Computed values

Pt3Pd3Na2GeSi3 [Cm] was studied in r²SCAN, where its atomic volume equals 17 A^3/atom.